Calculated properties

Task: estimate the DFT-PBEsol result for Al4B2N4AsP (Cm, No. 8).
Answer: average electron effective mass 0.31 m_0

Task: estimate the DFT-PBEsol result for ordered Ge0.75Si0.25 (C2/m, No. 12) (uniaxial [100] strain of +0.5%) (remark: doubtful).
Answer: average electron effective mass 0.12 m_0

Q: What does rev-vdW-DF2 give for C20H8N2S4 (P21) (at 6 GPa)?
A: The average electron effective mass is 5.27 m_0.

Task: estimate the WC result for K5H4Cl (R-3m) (remark: doubtful).
Answer: average electron effective mass 0.64 m_0